Calculated properties

Within a mean-field microkinetic model on optB88-vdW//rev-vdW-DF2 (worse than guessing on published processes), thermal ALD of Rh on Rh(100) from Rh(acetylacetonate)(CO)2, followed by B2H6 (doses: 10 Pa for 2 s then 100 Pa for 10 s, with 5 s purges, acac: acetylacetonate) (remark: this model missed its lab check; the model has no sink for the precursor's carbon, so any that stays limits growth; saturation is unsure, as dense layers rebuild the surface; no growth of Rh, with solid B13C2 favoured; that may be false, as this functional puts deposition too far uphill) is found to have a net Rh growth per cycle (100 °C) of 0.00 atoms/nm².